Computed values

| crystal | system | method | remark | result |
|---|---|---|---|---|
| amorphous SiO₂ bearing 4.1 silicon-bound CH₃ groups per square nanometer | C atom (in a molecule with no bond to the surface; bonded to 2 H, C and Ga; one of 3 alike) of intact adsorbed GaEt3, coverage 0.69 per nm² | PBEsol ΔSCF on r²SCAN+rVV10 geometries | not checked against measurements; one small patch, and a learned potential made the glass | core-level C 1s binding-energy shift (relative to C bonded to 2 H, C and Ga in gaseous GaEt3) -1.40 eV |
| bare Ru(0001) | C atom (in CO; bonded to O, and to Ru of the surface; one of 2 alike) of the adsorbed product of the step Co(C5H5)(CO)* → Co(C5H5)* + CO* (earlier: CoCp(CO)2 dissociates at its bond to CO), coverage 0.99 per nm² | RPBE ΔSCF on r²SCAN+rVV10 geometries | not checked against measurements; not fully relaxed in its magnetic state; may be in another magnetic state; the product may have lower forms | C 1s binding energy shift vs. C bound to O and Co in gaseous CpCo(CO)2 (adsorbate-free surface's work function added) -2.22 eV |
| bare monoclinic HfO2(-111) | C atom (bonded to 2 H, C and Ga; C-C 1.53 Å, C-Ga 1.98 Å) of intact adsorbed GaEt3, coverage 0.76 per nm² | HSE06 ΔSCF on r²SCAN+rVV10 geometries | not checked against measurements | core-level C 1s binding-energy shift (relative to C bonded to 2 H, C and Ga in gaseous GaEt3) -1.18 eV |